First-principles data

[DFT (LDA)] (110) tetragonal GeSiO4 surface in I41md, No. 109, thickness t = 4.3 Å: electron affinity = 5.85 eV
[r2SCAN+D3(BJ)] monoclinic SnGeBi4Te8 in Cm, No. 8, sheet, 1-layer slab (remark: doubtful): electron affinity = 4.83 eV
[DFT-HSE06] WMoS4, W_{Mo}^{0} defect in a sheet, 36 atoms per supercell: electron affinity = 3.99 eV
[PBE+D3(BJ)] (110) gallium antimonide-I surface, thickness t = 17.3 Å: electron affinity = 4.01 eV [experiment: electron affinity = 4.06 eV (single crystal, (110) face, photoelectric threshold minus gap)]
[HSE06@PBE] (110) tetragonal MgZnO2 surface in P4/mmm, No. 123, thickness t = 10.5 Å: electron affinity = 2.60 eV
[optB88-vdW] SbInSeTe2, sheet (remark: doubtful): electron affinity = 4.32 eV
[DFT-PBEsol] (010) monoclinic Cs2HfS3 surface in P21/m, No. 11, thickness t = 7.7 Å: electron affinity = 1.86 eV
[DFT-PBEsol] (10-10) wurtzite lithium bromide surface, thickness t = 10.7 Å: electron affinity = 2.22 eV